Simulation summary

According to HSE06, C on Si's site with added F near the interface of SiO2 on the polar faces of 4H-SiC (5.8 Å into the 4H-SiC from interface 1, the Si face, (0001), of 4H-SiC against SiO2) (remark: one site in one model; a metastable level; this method missed its lab check) has an Et − Ev (+1/0), 4H-SiC of 1.91 eV and an Et − Ev (0/-1), 4H-SiC of 1.59 eV.
According to r²SCAN, an extra oxygen atom in an interstitial position near the Al2O3/SiC(0001) boundary (4H polytype) (0.4 Å into the amorphous Al2O3 from interface 2, the C face, (000-1), of 4H-SiC against Al2O3, bonded to 1 C + 2 Si at charge +2, bonded to 1 Al + 1 C at charge -2) (remark: one site in one model; a metastable level in HSE06; its depth differs with its charge; the same calculation in HSE06 missed its lab check) has an Et − Ev (+2/+1), 4H-SiC of 0.27 eV.